Calculated properties

rocksalt HfC by r2SCAN -> bulk modulus 246 GPa [measured: bulk modulus 243 GPa (rock salt, single crystal, from measured single-crystal elastic constants)]
V<sub>3</sub>NbC<sub>4</sub> in Cmmm by PET-OMat-S (machine-learned potential) -> bulk modulus 271 GPa